Task: estimate the r2SCAN+rVV10 result for a free-standing (111) film of 2 cation layers cut from monoclinic (P21/c) HfO2 (bare) (remark: not checked against measurements).
Answer: effective coordination number (ECoN) of cation layer 1, counted from the surface (average of the two surfaces) 5.5

Task: estimate the r2SCAN+rVV10 result for a Pca2_1 Hf0.5Zr0.5O2 (010) slab in vacuum (6 cation layers) (polar c axis, layer-by-layer Hf/Zr ordering, 1 adsorbed HCl per face per 27 Å² surface unit cell) (remark: not checked against measurements).
Answer: effective coordination number (ECoN) of cation layer 1, counted from the surface (average of the two surfaces) 6.3, effective coordination number (ECoN) of cation layer 2, counted from the surface (average of the two surfaces) 6.8 and effective coordination number (ECoN) of cation layer 3, counted from the surface (average of the two surfaces) 6.8

Task: estimate the r2SCAN+rVV10 result for an antipolar Pbca ZrO2 (001) slab in vacuum (6 cation layers) (indexing cell 10.1 × 5.3 × 5.1 Å, biaxial strain: +1.5%, adsorbates: none) (remark: not checked against measurements).
Answer: effective coordination number (ECoN) of cation layer 1, counted from the surface (average of the two surfaces) 5.0, effective coordination number (ECoN) of cation layer 2, counted from the surface (average of the two surfaces) 6.8 and effective coordination number (ECoN) of cation layer 3, counted from the surface (average of the two surfaces) 6.7